Computed values

β-Ga₂O₃(010), hydroxylated, terminal OH 5.8 nm⁻², bridging OH 5.8 nm⁻², reaction O-Sn(tBu)(NMe2)2* + H2O → O-Sn(tBu)(NMe2)(OH)* + HNMe2 (co-reactant's ligand exchange; following O-H* + Sn(tBu)(NMe2)3 → O-Sn(tBu)(NMe2)2* + HNMe2; the grafted Sn is bonded to one O and one OH of the surface), 1.37 nm² surface cell by transition-state theory on ωB97M-V//r2SCAN+rVV10 (remark: r2SCAN+rVV10 missed its lab check on barriers; a higher saddle may lie on the way; a lower path may exist; the barrier may be largely the molecule's release from another site) → base-10 logarithm of the per-site rate (s⁻¹, per free site) of barrier crossing from the gas at 1 Torr and 100 °C -2.5, base-10 logarithm of the per-site rate (s⁻¹, per free site) of barrier crossing from the gas at 1 Torr and 200 °C -1.5, base-10 logarithm of the per-site rate (s⁻¹, per free site) of barrier crossing from the gas at 1 Torr and 300 °C -0.8, base-10 logarithm of the per-site rate (s⁻¹, per free site) of barrier crossing from the gas at 1 Torr and 400 °C -0.3, log10(k/s⁻¹) from the adsorbed state at 100 °C -0.8, log10(k/s⁻¹) from the adsorbed state at 200 °C 2.2
hydroxylated α-cristobalite SiO₂(101) with 4.9 single silanols per nm², reaction O-VO(OiPr)2* + H → O-VO(OiPr)(OCMe2)* + H2 (hydrogen abstraction by a radical; following O-H* + VO(OiPr)3 → O-VO(OiPr)2* + iPrOH; the grafted V is bonded to one O of the surface), 1.63 nm² surface cell by transition-state theory on RPBE//r2SCAN+rVV10 (remark: not checked against measurements) → base-10 logarithm of the per-site rate (s⁻¹, per free site) of barrier crossing from the gas at 1 Torr and 100 °C 5.5, base-10 logarithm of the per-site rate (s⁻¹, per free site) of barrier crossing from the gas at 1 Torr and 200 °C 5.5, base-10 logarithm of the per-site rate (s⁻¹, per free site) of barrier crossing from the gas at 1 Torr and 300 °C 5.6, base-10 logarithm of the per-site rate (s⁻¹, per free site) of barrier crossing from the gas at 1 Torr and 400 °C 5.6
clean AlAs(001) in its c(4×4)-β reconstruction, reaction H2S(g) → SH* + H* (dissociative adsorption) at the two atoms of one dimer (bare As and bare As), the block's centre dimer, cell area 1.28 nm² by transition-state theory on r2SCAN+rVV10 (remark: this method missed its lab check on barriers) → log10 reaction rate (s⁻¹ per free site, from the gas, 1 Torr, 400 °C) -5.5, log10 reaction rate (s⁻¹ per free site, from the gas, 1 Torr, 550 °C) -3.9, log10 reaction rate (s⁻¹ per free site, from the gas, 1 Torr, 700 °C) -2.8, log10(k/s⁻¹) from the adsorbed state at 400 °C 1.5
otherwise H-covered Si(110), reaction C2H4(g) → C2H4* (addition to dangling bonds; one C atom bonds to each site) at two top atoms that face each other across a trough (bare Si and bare Si), 1.25 nm² cell by transition-state theory on HSE06-D3(BJ)//r2SCAN+rVV10 (remark: r2SCAN+rVV10 missed its lab check on barriers; the saddle may be that of another motion) → base-10 logarithm of the per-site rate (s⁻¹, per free site) of barrier crossing from the gas at 1 Torr and 400 °C 4.8, base-10 logarithm of the per-site rate (s⁻¹, per free site) of barrier crossing from the gas at 1 Torr and 600 °C 4.3, base-10 logarithm of the per-site rate (s⁻¹, per free site) of barrier crossing from the gas at 1 Torr and 800 °C 4.0, base-10 logarithm of the per-site rate (s⁻¹, per free site) of barrier crossing from the gas at 1 Torr and 1000 °C 3.8, log10(k/s⁻¹) from the adsorbed state at 400 °C 9.5, log10(k/s⁻¹) from the adsorbed state at 600 °C 10.1
clean GaSb(110), reaction Sb(CH3)3(g) → Sb(CH3)2* + CH3* (dissociative adsorption; Sb(CH3)2 goes to the Sb atom and CH3 to the Ga atom) at two bonded surface atoms (bare Ga and bare Sb), 1.58 nm² cell by transition-state theory on HSE06-D3(BJ)//r2SCAN+rVV10 (remark: r2SCAN+rVV10 missed its lab check on barriers; a higher saddle may lie on the way) → base-10 logarithm of the per-site rate (s⁻¹, per free site) of barrier crossing from the gas at 1 Torr and 400 °C -4.3, base-10 logarithm of the per-site rate (s⁻¹, per free site) of barrier crossing from the gas at 1 Torr and 550 °C -3.3, base-10 logarithm of the per-site rate (s⁻¹, per free site) of barrier crossing from the gas at 1 Torr and 700 °C -2.5, log10(k/s⁻¹) from the adsorbed state at 400 °C -1.7, log10(k/s⁻¹) from the adsorbed state at 550 °C 1.1, log10(k/s⁻¹) from the adsorbed state at 700 °C 3.0
Br-Ge(111) surface with each top Ge atom singly terminated, etch step (*Ge)3GeBr + HF(g) → (*Ge)2GeBrF + *GeH (HF breaking the Ge-Ge back bond), 1.25 nm² surface cell by transition-state theory on rev-vdW-DF2//r2SCAN+rVV10 (remark: r2SCAN+rVV10 missed its lab check on barriers; a higher saddle may lie on the way; other bonds change too) → log10 reaction rate (s⁻¹ per free site, from gas, 1 Torr, 25 °C) -34.4, log10 reaction rate (s⁻¹ per free site, from gas, 1 Torr, 250 °C) -18.2, log10 reaction rate (s⁻¹ per free site, from gas, 1 Torr, 600 °C) -9.5, log10(k/s⁻¹) for barrier crossing from the adsorbed state at 25 °C -28.4, log10(k/s⁻¹) for barrier crossing from the adsorbed state at 250 °C -11.3
clean (2×2)-reconstructed GaAs(111)A surface, reaction CCl4(g) → CCl3* + Cl* (dissociative adsorption; CCl3 goes to the As atom and Cl to the Ga atom) at two bonded surface atoms (bare Ga and bare As), 1.66 nm² surface cell by transition-state theory on HSE06-D3(BJ)//r2SCAN+rVV10 (remark: r2SCAN+rVV10 missed its lab check on barriers) → base-10 logarithm of the per-site rate (s⁻¹, per free site) of barrier crossing from the gas at 1 Torr and 400 °C 1.0, base-10 logarithm of the per-site rate (s⁻¹, per free site) of barrier crossing from the gas at 1 Torr and 550 °C 1.3, base-10 logarithm of the per-site rate (s⁻¹, per free site) of barrier crossing from the gas at 1 Torr and 700 °C 1.6, log10(k/s⁻¹) from the adsorbed state at 400 °C 8.0, log10(k/s⁻¹) from the adsorbed state at 550 °C 8.9, log10(k/s⁻¹) from the adsorbed state at 700 °C 9.6
clean InAs(001)-β2(2×4), reaction PH3(g) → PH2* + H* (dissociative adsorption) at the two atoms of one dimer (bare As and bare As), the dimer is a top one, 2.96 nm² cell by transition-state theory on RPBE//r2SCAN+rVV10 (remark: r2SCAN+rVV10 missed its lab check on barriers) → base-10 logarithm of the per-site rate (s⁻¹, per free site) of barrier crossing from the gas at 1 Torr and 400 °C -6.2, base-10 logarithm of the per-site rate (s⁻¹, per free site) of barrier crossing from the gas at 1 Torr and 550 °C -4.4, base-10 logarithm of the per-site rate (s⁻¹, per free site) of barrier crossing from the gas at 1 Torr and 700 °C -3.1
amorphous ZrF₄, ligand transfer F* + SiHCl(CH3)2 → Cl* + SiHF(CH3)2, which hands Cl to a top Zr atom (originally bonded to 6 F), 1.39 nm² surface cell by transition-state theory on rev-vdW-DF2//r2SCAN+rVV10 (remark: r2SCAN+rVV10 missed its lab check on barriers; one site of one small amorphous model) → log10 of the rate per empty site in s⁻¹ for gas-phase reactant at 1 Torr crossing the barrier at 150 °C -2.6, log10 of the rate per empty site in s⁻¹ for gas-phase reactant at 1 Torr crossing the barrier at 250 °C -2.0, log10 of the rate per empty site in s⁻¹ for gas-phase reactant at 1 Torr crossing the barrier at 350 °C -1.6, log10(k/s⁻¹) from the adsorbed state at 150 °C 3.7, log10(k/s⁻¹) from the adsorbed state at 250 °C 5.3, log10(k/s⁻¹) from the adsorbed state at 350 °C 6.4
hydroxylated monoclinic HfO2(-111), with 2.3 terminal OH and 2.3 bridging OH per nm², reaction O-H* + Si3H8 → O-SiH2(SiH3)* + SiH4 (first ligand exchange), 1.31 nm² cell by transition-state theory on rev-vdW-DF2//r2SCAN+rVV10 (remark: r2SCAN+rVV10 missed its lab check on barriers) → log10 reaction rate (s⁻¹ per free site, from the gas, 1 Torr, 100 °C) -2.5, log10 reaction rate (s⁻¹ per free site, from the gas, 1 Torr, 200 °C) -2.0, log10 reaction rate (s⁻¹ per free site, from the gas, 1 Torr, 300 °C) -1.7, log10 reaction rate (s⁻¹ per free site, from the gas, 1 Torr, 400 °C) -1.4, log10(k/s⁻¹) from the adsorbed state at 100 °C 1.0, log10(k/s⁻¹) from the adsorbed state at 200 °C 3.4
fluorinated wz-ZnO(101̄0), 11.9 F nm⁻², ligand transfer F* + SiF2Cl2 → Cl* + SiF3Cl, which hands Cl to a top Zn atom (originally bonded to 4 F and 1 O), 1.34 nm² surface cell by transition-state theory on r2SCAN+rVV10 (remark: this method missed its lab check on barriers; the surface is metastable, as it has a lower form) → log10 of the rate per empty site in s⁻¹ for gas-phase reactant at 1 Torr crossing the barrier at 150 °C 1.0, log10 of the rate per empty site in s⁻¹ for gas-phase reactant at 1 Torr crossing the barrier at 250 °C 0.9, log10 of the rate per empty site in s⁻¹ for gas-phase reactant at 1 Torr crossing the barrier at 350 °C 0.9, log10(k/s⁻¹) from the adsorbed state at 150 °C 7.1, log10(k/s⁻¹) from the adsorbed state at 250 °C 8.0, log10(k/s⁻¹) from the adsorbed state at 350 °C 8.6
bare anatase TiO₂(101), ligand transfer O* + CF4 → O-CF3* + F*, which hands F to a top Ti atom (originally bonded to 5 O), 1.55 nm² surface cell by transition-state theory on HSE06-D3(BJ)//r2SCAN+rVV10 (remark: not checked against measurements) → log10 of the rate per empty site in s⁻¹ for gas-phase reactant at 1 Torr crossing the barrier at 150 °C -27.0, log10 of the rate per empty site in s⁻¹ for gas-phase reactant at 1 Torr crossing the barrier at 250 °C -21.4, log10 of the rate per empty site in s⁻¹ for gas-phase reactant at 1 Torr crossing the barrier at 350 °C -17.5, log10(k/s⁻¹) from the adsorbed state at 150 °C -19.0, log10(k/s⁻¹) from the adsorbed state at 250 °C -13.0, log10(k/s⁻¹) from the adsorbed state at 350 °C -9.0
H-covered GaP(001)-2×2, reaction Ga(CH3)3(g) + H* → Ga(CH3)2* + CH4(g) (exchange with a surface group; the molecule's C atom bonds to the surface group's H atom, and the rest of the molecule stays on the surface) at a surface P atom, one H on each dimer, 1.18 nm² cell by transition-state theory on r2SCAN+rVV10 (remark: not checked against measurements) → base-10 logarithm of the per-site rate (s⁻¹, per free site) of barrier crossing from the gas at 1 Torr and 400 °C -0.5, base-10 logarithm of the per-site rate (s⁻¹, per free site) of barrier crossing from the gas at 1 Torr and 550 °C -0.4, base-10 logarithm of the per-site rate (s⁻¹, per free site) of barrier crossing from the gas at 1 Torr and 700 °C -0.3, log10(k/s⁻¹) from the adsorbed state at 400 °C 5.9, log10(k/s⁻¹) from the adsorbed state at 550 °C 7.1, log10(k/s⁻¹) from the adsorbed state at 700 °C 7.9
chlorinated α-Al2O3(0001), with 5.1 terminal Cl and 5.1 bridging OH per nm², reaction O-H* + Si2Cl6 → O-Si(SiCl3)Cl2* + HCl (first ligand exchange; SiCl3 = trichlorosilyl), 1.37 nm² cell by transition-state theory on r2SCAN+rVV10 (remark: this method missed its lab check on barriers) → log10 reaction rate (s⁻¹ per free site, from the gas, 1 Torr, 100 °C) -37.4, log10 reaction rate (s⁻¹ per free site, from the gas, 1 Torr, 200 °C) -29.6, log10 reaction rate (s⁻¹ per free site, from the gas, 1 Torr, 300 °C) -24.5, log10 reaction rate (s⁻¹ per free site, from the gas, 1 Torr, 400 °C) -20.9, log10(k/s⁻¹) from the adsorbed state at 100 °C -28.4, log10(k/s⁻¹) from the adsorbed state at 200 °C -20.0
(100)-oriented Si₀.₅Ge₀.₅ with a 2×1 surface whose dimer atoms each carry one H, etch step (*Ge)(*Si)(*SiH)GeF + HF(g) → (*Ge)(*SiH)GeF2 + *SiH (HF breaking the Ge-Si back bond), reacting Ge with initial Ge–F 1.77 Å, Ge–Si 2.40 and 2.46 Å and Ge–Ge 2.44 Å, 2.40 Å bond cleaved, 1.22 nm² supercell by transition-state theory on HSE06-D3(BJ)//r2SCAN+rVV10 with a ωB97M-V cluster correction (remark: r2SCAN+rVV10 missed its lab check on barriers; one random arrangement of the alloy) → log10 reaction rate (s⁻¹ per free site, from gas, 1 Torr, 25 °C) -22.4, log10 reaction rate (s⁻¹ per free site, from gas, 1 Torr, 250 °C) -11.5, log10 reaction rate (s⁻¹ per free site, from gas, 1 Torr, 600 °C) -5.6, log10(k/s⁻¹) for barrier crossing from the adsorbed state at 25 °C -20.8, log10(k/s⁻¹) for barrier crossing from the adsorbed state at 250 °C -6.6, log10(k/s⁻¹) for barrier crossing from the adsorbed state at 600 °C 1.1
otherwise hydrogen-terminated diamond(110), reaction C2H4(g) → C2H4* (addition to dangling bonds; one C atom bonds to the bare site) at a bare C atom, neighbouring C atom carrying H, lateral cell area 1.07 nm² by transition-state theory on rev-vdW-DF2//r2SCAN+rVV10 (remark: r2SCAN+rVV10 missed its lab check on barriers) → base-10 logarithm of the per-site rate (s⁻¹, per free site) of barrier crossing from the gas at 1 Torr and 700 °C -0.1, base-10 logarithm of the per-site rate (s⁻¹, per free site) of barrier crossing from the gas at 1 Torr and 900 °C 0.3, base-10 logarithm of the per-site rate (s⁻¹, per free site) of barrier crossing from the gas at 1 Torr and 1100 °C 0.7